Computed values

crystal & symmetry & case & theory & result \\
\hline
monoclinic IrCu & C2/m, monoclinic & - & r2SCAN & formation energy 0.15 eV/atom \\
Chevrel-phase SrMo₆S₈ & - & point defect Br_S (3-fold site), 1 in 16 & r2SCAN+SOC & density of states within about 0.4 eV of the Fermi level 0.442 states/eV per atom \\